Simulation summary

PET-MAD-S 1.6 (machine-learned potential) gives a Nb substitutional on Zr (Nb_Zr) (site 1 of 2) in HfMoN3Zr [P-6m2, hexagonal] (1 in every 8 substituted) a substitution energy E_sub of 1.0 eV.